Simulation summary

ordered In$_{0.25}$Ga$_{0.75}$Se [P2/m, No. 10], 2D form, layer count 1 / HSE06+D3 / energy of cleavage 0.19 J m-2
ScBr$_2$I [C2/m, No. 12], 2D form, layer count 1 / HSE06+D3 / energy of cleavage 0.13 J m-2
Sb$_3$AsS$_6$ [Pmc2$_1$, No. 26], 2D form, layer count 1 / SevenNet-l3i5+D3(BJ) (machine-learned potential) / energy of cleavage 0.57 J m-2
TiMoSe4 [C2/m], sheet, 2 layers / rVV10 / energy of cleavage 0.48 J m-2
ZrTiTe4 [C2/m], sheet, 1 layer / r²SCAN+D3(BJ) (remark: doubtful: two programs disagree under rev-vdW-DF2) / energy of cleavage 0.39 J m-2
ZnSn$_4$MgO$_6$ [Cm, No. 8], 2D form, layer count 2 / rVV10 / energy of cleavage 0.40 J m-2
1T-hafnium(IV) selenide, 2D form, layer count 1 / PET-MAD-S 1.6+D3(BJ) (machine-learned potential) / energy of cleavage 0.34 J m-2
LaHCl$_2$ [R3m, No. 160], 2D form, layer count 1 / PET-OMAD-S+D3(BJ) (machine-learned potential) / energy of cleavage 0.34 J m-2
SnTiSe$_4$ [P2/c, No. 13], 2D form, layer count 2 / rVV10 / energy of cleavage 0.42 J m-2
Bi$_2$SSeI$_2$ [Pm, No. 6], 2D form, layer count 2 / rVV10 / energy of cleavage 0.29 J m-2
uranium difluoride dioxide [R$\bar{3}$m, No. 166], 2D form, layer count 3 / rVV10+SOC / energy of cleavage 0.27 J m-2
Al2Te5 [C2/m], sheet, 2 layers / rVV10 / energy of cleavage 0.37 J m-2
Bi$_2$Pb$_2$S$_5$ [P$\bar{3}$m1, No. 164], 2D form, layer count 1 / rev-vdW-DF2 / energy of cleavage 0.29 J m-2
GaIn$_2$TeSe$_2$ [Cm, No. 8], 2D form, layer count 1 / HSE06+D3 / energy of cleavage 0.18 J m-2
MoSTe [Pmmn, No. 59], 2D form, layer count 1 / r²SCAN+D3(BJ) / energy of cleavage 0.41 J m-2
W2SeTe3 [Pmc21], sheet, 3 layers / r²SCAN+rVV10 / energy of cleavage 0.39 J m-2